DFT results

| crystal | space group | case | functional | result |
|---|---|---|---|---|
| ilmenite NaBiO3 | R-3 | - | G₀W₀@r2SCAN, before the exciton | theoretical G0W0 band gap without excitonic effects 3.03 eV |
| MgFeP8 | No. 2 | - | r2SCAN+rVV10 | atomic volume 16 Å3/atom |
| PaPo2 | No. 129 | treated as non-magnetic | r2SCAN+rVV10 | ΔEf -0.4 eV per atom |
| Rb3MgH5 | I4/mcm | - | r²SCAN | density 2.48 g/cm3; decomposition energy (negative if stable) 15 meV atom⁻¹; cohesive energy Ec 2.03 eV per atom |
| CoSi2O5 | No. 66 | - | r2SCAN+U | density 2.77 g/cm3 |
| cubic double perovskite Cs2BiInCl6 | - | - | HSE | theoretical band gap 1.6 eV |
| CaLu2HfO6 | No. 2 | - | r²SCAN | atomic volume 12 Å3/atom |
| Cu2MgSiTe4 | No. 121 | - | HSEsol | theoretical minimum vertical gap between the valence and conduction bands 1.70 eV; density 5.27 g/cm3; decomposition energy (negative if stable) -2 meV atom⁻¹ |
| Ge2OsI6 | No. 12 | - | r2SCAN+rVV10 | ΔEf -0.1 eV per atom |
| LaMgAl2 | No. 63 | - | r²SCAN | density 3.64 g/cm3; decomposition energy (negative if stable) 24 meV atom⁻¹; cohesive energy Ec 3.59 eV per atom; density of states at the Fermi level 0.39 per eV per atom |
| MnFeGaO4 | No. 74 | - | r²SCAN | ΔEf -1.9 eV per atom |
| Ti5Sb3 | P63/mcm | - | GGA-PBE | magnetic moment per atom 0.1 μB per atom |